DFT results

DFT-r2SCAN gives an H atom (neighbours Zn at 1.66 Å (which has 3 O), In at 1.97 Å (4 O); nearest O at 2.55 and 2.59 Å) at an O vacancy holding one H (charge 0; as H on metal; the missing O was bonded to 1 Ga and 2 Zn; nearest metals Ga at 1.7 Å, Zn at 1.8 Å, Zn at 1.8 Å, In at 3.1 Å and Zn at 3.5 Å) in amorphous InGaZnO4 of low density (5.24 g/cm³) (remark: a learned potential made the glass; it may ionize in a larger cell; this form is never the stable one in HSE06) a net s spin on the atom (in its PAW sphere) of 0.026 electrons.